Computed values

Compound  Symmetry  Theory  Calculated bandgap [eV]  experimental value
titanium osmium copper telluride Ti₁₆OsCu₅Te₂  #1  HSE06+D3  0.00  -
Ti5Si2O  C2/m  r2SCAN meta-GGA  0.00  -
magnesium orthogermanate (Mg₂GeO₄)  #74  r2SCAN meta-GGA  3.70  Mg2GeO4 (spinel, Fd-3m): optical gap = 5.1 eV (film, spectroscopic ellipsometry)
Cd₂FeMgO₈Sn₂  #17  HSE06 hybrid DFT  0.69  -